First-principles data

Task: estimate the r2SCAN result for a (100) slab of barium europium rhenium oxide (Ba₂EuReO₆) [Fm-3m, No. 225] (EuReO₄-terminated, with O beneath).
Answer: work function φ 2.60 eV

Q: What does r2SCAN give for a (10-1) slab of Ca₂PdCu intermetallic [P2₁/m, No. 11] (Cu-terminated, with Ca beneath)?
A: The work function φ is 3.17 eV.

Q: What does r2SCAN give for a (100) slab of B₆Co₂₁Ge₂ [Fm-3m, No. 225] (B-terminated, with 4 Co beneath)?
A: The work function φ is 4.52 eV.

Q: What does r2SCAN give for a (001) slab of copper magnesium oxide (CuMg₇O₈) [P4/mmm, No. 123] (Mg₂O₂-terminated, with Mg₂O₂ and Mg₂O₂ beneath)?
A: The work function φ is 3.30 eV.

Q: What does r2SCAN give for a (110) slab of Fe₄Pt intermetallic [I4/m, No. 87] (Fe-terminated, with Fe beneath)?
A: The work function φ is 3.96 eV.

Q: What does r2SCAN give for a (001) slab of barium niobium oxide (BaNb₅O₈) [P4/m, No. 83] (BaNbO₄-terminated, with Nb₄O₄ beneath)?
A: The work function φ is 2.99 eV.

Q: What does r2SCAN give for a (001) slab of calcium iron platinum oxide (Ca₂FePtO₆) [P2₁/c, No. 14] (Ca₂O₂-terminated, with 2 O beneath)?
A: The work function φ is 3.40 eV.

Task: estimate the r2SCAN result for a (10-11) slab of strontium aluminum hydride (SrAl₂H₂) [P-3m1, No. 164] (H-terminated, with Al beneath).
Answer: work function φ 3.82 eV